Simulation summary

lanthanum and molybdenum co-doped HfO2, monoclinic P21/c polymorph, 12.5% and 6.25% of cation sites respectively, relaxed lattice parameters and positions (zero stress), one Hf26La4Mo2O64 SQS, no configurational averaging; r²SCAN+rVV10 (remark: the monoclinic phase is strongly distorted); crystal density: 9.194 g/cm3; effective polar phonon frequency: 256 cm-1